Computed values

[harmonic transition-state theory on optB88-vdW//rev-vdW-DF2] the reaction CH3C(C)CHCCH2* → CH3C(C)CH* + CH2C* on Ru(0001) (remark: the same calculation in rev-vdW-DF2 missed its lab check on barriers): log₁₀ of the forward rate constant k_f (s⁻¹) at 200 °C = 5.8, log₁₀ of the forward rate constant k_f (s⁻¹) at 300 °C = 7.1, log₁₀ of the forward rate constant k_f (s⁻¹) at 400 °C = 8.1, log10 of the reverse rate coefficient in s⁻¹ per surface site at 300 °C, for unit coverages of the reacting species = 5.1
[harmonic transition-state theory on rev-vdW-DF2] the reaction CH3C(CH)(CH3)NH2* → CH3C(C)(CH3)NH2* + H* on Mo(110) (remark: this method missed its lab check on barriers): log₁₀ of the forward rate constant k_f (s⁻¹) at 200 °C = 9.7, log₁₀ of the forward rate constant k_f (s⁻¹) at 300 °C = 10.4, log₁₀ of the forward rate constant k_f (s⁻¹) at 400 °C = 10.8, log10 of the reverse rate coefficient in s⁻¹ per surface site at 300 °C, for unit coverages of the reacting species = 4.9